DFT results

Formula & Space group & System & Method & Surface energy per unit area [J m⁻²] \\
\hline
orthorhombic ZnHg$_{2}$S$_{3}$ & Cmc2$_{1}$, no. 36 & (100) surface, 6.0-Å-thick slab & HSE06 & 0.23 \\